Computed values

Formula, System, Theory, Volume per cation site (at the transition state) [Å³], Calculated band gap (at the transition state) [eV]
polar orthorhombic (Pca21) Hf₀.₅Zr₀.₅O₂ with Sc on 3.12% of the cation sites and P on 3.12% of the cation sites, "fully relaxed, one Hf₁₅Zr₁₅ScPO₆₄ SQS, uniform shift-across (SA) switching path through Pbcm, O passing through the cation planes", r2SCAN+rVV10, 32.76, 4.16